Computed values

crystal & system & functional & remark & result \\
\hline
gaseous BaCl2⁻ & doublet, anion of: barium dichloride & ωB97X-D3(BJ) & - & zero-point vibrational energy (ZPVE) 0.033 eV \\
gaseous ScBr⁺ & doublet, cation of: scandium monobromide & ωB97X-D3(BJ) & - & zero-point vibrational energy (ZPVE) 0.024 eV; harmonic vibrational frequency 383 cm^-1 \\
gaseous SnHEt3⁺ & doublet, cation of: triethylhydridotin & ωB97X-D3(BJ) & - & zero-point vibrational energy (ZPVE) 5.465 eV \\
gaseous GeCl2(NEtMe) & name: dichloro(ethylmethylamido)germanium & ωB97X-D3(BJ) & - & zero-point vibrational energy (ZPVE) 3.103 eV \\
gaseous PdBr2⁻ & doublet, anion of: palladium dibromide & ωB97X-D3(BJ) & - & zero-point vibrational energy (ZPVE) 0.035 eV \\
gaseous RuCl2Br⁺ & triplet, cation of: bromodichlororuthenium & ωB97X-D3(BJ) & a ground state's spin is unsure & zero-point vibrational energy (ZPVE) 0.100 eV \\
gaseous Ta(NtBu) & name: (tert-butylimido)tantalum & ωB97X-D3(BJ) & - & zero-point vibrational energy (ZPVE) 3.455 eV \\
gaseous PH2(NCO) & name: (isocyanato)phosphine & ωB97X-D3(BJ) & - & zero-point vibrational energy (ZPVE) 0.861 eV; harmonic frequency of the softest vibrational mode 60 cm^-1; highest harmonic frequency 2440 cm^-1 \\
gaseous SiF3(OMe)⁺ & doublet, cation of: trifluoro(methoxy)silane & ωB97X-D3(BJ) & - & zero-point vibrational energy (ZPVE) 1.322 eV \\
gaseous SiN⁺ & triplet, cation of: silicon mononitride & ωB97X-D3(BJ) & - & zero-point vibrational energy (ZPVE) 0.051 eV; harmonic vibrational frequency 819 cm^-1 \\
gaseous InH2(NH2)⁺ & doublet, cation of: amidodihydridoindium & ωB97X-D3(BJ) & - & zero-point vibrational energy (ZPVE) 0.975 eV; harmonic frequency of the softest vibrational mode 61 cm^-1; highest harmonic frequency 3541 cm^-1 \\
gaseous ZrF4(OH2) & name: aquatetrafluorozirconium & ωB97X-D3(BJ) & - & zero-point vibrational energy (ZPVE) 0.901 eV; harmonic frequency of the softest vibrational mode 85 cm^-1; highest harmonic frequency 3921 cm^-1 \\